DFT results

[PBEsol on r²SCAN geometries] amorphous NbN with one Nb atom replaced by K, mean value over the sites sampled (remark: not checked against measurements; a learned potential made the glass; only 1 site gave a value; sites were chosen for an easy hop of the host's atom): energy barrier for hopping into an adjacent Nb vacancy = 0.53 eV, excess activation energy of vacancy-mediated hopping over Nb's own (hop barrier difference less vacancy binding) = -2.11 eV